We ran HSE06 + spin-orbit coupling on holes in Ti3SnO7 (P21/m) and found that its peak τ-scaled power factor σS²/τ at 300 K is 14 ×10¹⁰ W/(m K² s), its peak τ-scaled power factor σS²/τ at 600 K is 19 ×10¹⁰ W/(m K² s) and its peak τ-scaled power factor σS²/τ at 900 K is 20 ×10¹⁰ W/(m K² s).